[DFT (r2SCAN)] Zr3BeB5 (No. 189): resistivity ρ at 300 K = 9.1 uOhm cm
[r²SCAN, from the optical spectrum] Y6FeSb2 (No. 189), wavelength: 555, thickness: 10: Drude plasma energy ħω_p = 1.41 eV
[DFT (r2SCAN)] Ge4Mo3N9 (No. 187): mass density = 6.47 g cm⁻³, E_compound − E_competing phases = -6 meV per atom, cohesion energy = 5.07 eV per atom, N(E_F) = 0.08 per eV per atom
[hybrid DFT (HSE06)] Pb2DyTaO6 (No. 14) (remark: 4f levels left out): calculated VBM–CBM gap = 3.94 eV
[hybrid DFT (HSE06)] HgTe5 (No. 154): calculated VBM–CBM gap = 1.29 eV
[hybrid DFT (HSE06)] Rh3IrO6 (No. 146): calculated smallest direct gap = 2.30 eV
[r²SCANh] LiZnTaO4 (No. 74): calculated VBM–CBM gap = 3.56 eV
[DFT (r2SCAN)] LiCd2 (P6222), (22-43) surface: E_surf = 0.62 J/m2